Calculated properties

Formula	Symmetry	Case	Functional	Result
TaTiHfN3	#164	ordered P-3m1 structure with 33% unlike-atom pairs	optB88-vdW	DOS near E_F (about ±0.4 eV) 0.381 states/eV per atom
FeTiLa2O6	#225	-	PBEsol+U	DOS near E_F (about ±0.2 eV) 0.268 states/eV per atom; spin polarization around the Fermi energy -90.04 %; largest atomic spin magnetic moment 4.116 μB
GaInNSb	#25	-	MS2	formation energy 0.09 eV atom⁻¹
RhNiAuZn	F-43m	-	DFT-r2SCAN	DOS near E_F (about ±0.2 eV) 0.818 states/eV per atom; mean Fermi speed 2.254 10⁵ m/s; spin polarization around the Fermi energy -75.27 %; largest atomic spin magnetic moment 0.766 μB